* ScOs3B4 (space group Cmcm, #63), face: (0 0 1): r2SCAN+rVV10, with faces that PET-OMat relaxed and DFT didn't E_form (5 nm NP, MLFF-only slab relaxation) -0.292 eV/atom